First-principles data

HfSn2Se6 (C2/m) by rVV10 -> lowest optical phonon at the zone centre (negative if imaginary) 23.57 cm⁻¹
Al5P2AsN2 (I-4m2) by LDA -> mean electron mass 0.34 electron masses